VYS$_4$ [P$\bar{1}$], at 1 GPa by PET-OMat-S+D3(BJ) (machine-learned potential) (remark: without LO-TO splitting) => highest zone-center phonon frequency 533 cm⁻¹
PdBaAs [P-6m2] by LDA => density of states within about 0.2 eV of the Fermi level 0.650 states/eV per atom, mean Fermi velocity 4.306 10⁵ m/s, shear modulus (Hill average) 28.36 GPa, Young's modulus (Hill average) 75.43 GPa, elastic constant C11 130.4 GPa, elastic constant C12 80.50 GPa
NaTe [R3m] by HSE06 => volume 32.5 Å³ per atom
GaIn$_2$Y$_2$N$_5$ [R$\bar{3}$m], -1.5% isotropic strain within the (10$\bar{1}$0) plane by GW (G₀W₀@HSE06) => computed band gap 2.36 eV
LaNiCu2 [R-3m], on the lattice of SrNiCu2 by WC => density of states within about 0.2 eV of the Fermi level 0.900 states/eV per atom, mean Fermi velocity 2.672 10⁵ m/s
ordered Mo$_{0.25}$W$_{0.75}$ [Immm], +2% isotropic strain within the (010) plane by LDA => volume 15.6 Å³ per atom
CdHOBr [P63mc] by HSE06 => volume 16.9 Å³ per atom
ZrSn2S4Se2 [Cm] by r2SCAN+rVV10 => mean distance from Sn to its 6 nearest neighbours 2.631 Å
BaLi$_2$SiO$_4$ [I$\bar{4}$2m] by HSE06+BSE => binding energy of the lowest direct exciton 0.677 eV, energy of the lowest bright exciton 5.795 eV, refractive index at 589 nm with excitons 1.842
Ca6STeSe4 [C2/m, #12] by r2SCAN (remark: doubtful) => mean electron effective mass 0.40 electron masses
Cd2Pb2SeS3 [C2] by PBEsol => elastic Debye temperature 227.1 K
PbIn$_2$SrCl$_6$ [R3] by WC => computed smallest direct gap 3.220 eV